Simulation summary

With r²SCAN+rVV10, we obtain for O-adsorbed NiAl(110) (θ = 17.3 O/nm², initially adsorbate-free surface) (lateral cell area of 0.92 nm²) (remark: a rebuilt layer, which a real surface needn't reach; from a provisional projection; r2SCAN+rVV10's magnetism here may be an artefact) an average Al-Ni back-bond ICOHP before surface modification (bonds that stay intact, surface Al that receives 3 added O) of -1.22 eV and a final-state average ICOHP of the unbroken back bonds to Ni of surface Al atoms having 3 added O neighbours of -1.31 eV. Calculations on initially clean Ni(111) after adsorption of 9.6 S atoms per nm² (lateral cell area of 0.62 nm²) with r²SCAN+rVV10 (remark: a rebuilt layer, which a real surface needn't reach; from a provisional projection; its electronic state is in doubt) yield an ICOHP_avg,before of retained Ni–Ni back bonds for surface Ni that ends up bonded to 1 added S of -1.03 eV and a ⟨ICOHP⟩ of intact Ni–Ni backbonds, after modification, surface Ni with 1 added S of -0.98 eV.